Sn2GeAs2 [R-3m], compare: mixture
functional: LDA
DFT-LDA atomic volume: 22.46 A^3/atom
energy of formation ΔEf (DFT-LDA): -0.007 eV per atom